{"formula": "clean Si(001)-(2×1) with one subsurface Sn atom just below the reaction site", "case": "reaction PH3(g) → PH2* + H* (dissociative adsorption) at the two atoms of one dimer (bare Si and bare Si), 2.36 nm² cell", "xc": "r2SCAN+rVV10", "transition-state interatomic distance of the P–Si bond made in the reaction [Å]": 2.28, "transition-state interatomic distance of the H–Si bond made in the reaction [Å]": 2.04, "transition-state interatomic distance of the P–H bond broken in the reaction [Å]": 1.57, "lower bound on the imaginary mode frequency at the first-order saddle point [cm-1]": 912}
{"formula": "otherwise hydrogen-covered (000-1) face of 4H-SiC with bilayer steps", "case": "reaction PH3(g) → PH2* + H* (dissociative adsorption; PH2 goes to the Si atom and H to the C atom) at an atom of a step's edge and the lower terrace's nearest (bare Si and bare C), 2.62 nm² cell", "xc": "r2SCAN+rVV10", "transition-state interatomic distance of the P–Si bond made in the reaction [Å]": 2.36, "transition-state interatomic distance of the H–C bond made in the reaction [Å]": 2.34, "transition-state interatomic distance of the P–H bond broken in the reaction [Å]": 1.41, "lower bound on the imaginary mode frequency at the first-order saddle point [cm-1]": 507}
{"formula": "clean Si(001)-2×1", "case": "reaction PH2C(CH3)3(g) → PHC(CH3)3* + H* (dissociative adsorption) at the two atoms of one dimer (bare Si and bare Si), 2.36 nm² cell", "xc": "r2SCAN+rVV10", "transition-state interatomic distance of the P–Si bond made in the reaction [Å]": 2.29, "transition-state interatomic distance of the H–Si bond made in the reaction [Å]": 1.96, "transition-state interatomic distance of the P–H bond broken in the reaction [Å]": 1.60, "lower bound on the imaginary mode frequency at the first-order saddle point [cm-1]": 835}